alpha-quartz germanium dioxide (P3$_{1}$21, no. 152), substitutional Y on the Ge site, charge 0, spin 1/2, about C1 symmetry, nucleus: Ge with 4 O at 1.73 to 1.81 Å, 1.81 Å from the atom with the most spin | HSE (remark: a lower, rearranged state exists; the isotropic part lacks core polarization) | ⁷³Ge isotropic HF parameter a: 20.2 MHz | ⁷³Ge dipolar hyperfine constant T (A∥ = a$_{iso}$ + 2T): 0.44 MHz
diamond-cubic Ge (Fd-3m), Sn on Ge's site next to interstitial H, at the measured lattice, charge 0, spin 1/2, about C3v symmetry, nucleus: Ge with 4 Ge at 2.45 Å, 6.26 Å from the atom with the most spin, mean of 3 alike | HSE (remark: this charge is never the stable one; sensitive to the k-mesh; the isotropic part lacks core polarization) | ⁷³Ge isotropic HF parameter a: -5.43 MHz | ⁷³Ge dipolar hyperfine constant T (A∥ = a$_{iso}$ + 2T): -0.66 MHz